Calculated properties

With DFT (r2SCAN), we obtain for orthorhombic GeO2 in Ama2, #40 a NN Ge–O separation of 1.74 Å. Calculations on triclinic CrTa2F12 in P-1, #2 with r2SCAN+U+rVV10 yield a NN Ta–F separation of 1.84 Å and a NN Cr–F separation of 2.00 Å. Calculations on MgC2 in P42/mnm with DFT (r2SCAN) yield a nearest-neighbour C–C distance of 1.25 Å and a NN Mg–C separation of 2.16 Å. Calculations on rhombohedral ZnHfO3 in R-3c, #167 with DFT (r2SCAN) yield a NN Zn–O separation of 1.91 Å and a NN Hf–O separation of 2.09 Å. Calculations on hexagonal Zr2SbP in P6_3/mmc, #194 with DFT (r2SCAN) yield a NN Zr–P separation of 2.61 Å and a NN Zr–Sb separation of 2.96 Å. With DFT (r2SCAN), we obtain for YSc3S6 in P21/m a NN Sc–S separation of 2.51 Å and a NN Y–S separation of 2.77 Å. Calculations on monoclinic Ca2TiVO6 in P2_1/c, #14 with r2SCAN+U yield a NN V–O separation of 1.88 Å, a NN Ti–O separation of 1.93 Å and a NN Ca–O separation of 2.34 Å. With DFT (r2SCAN), we obtain for tetragonal Sr2PtN2 in I4/mmm, #139 a NN Pt–N separation of 1.91 Å and a NN Sr–N separation of 2.59 Å.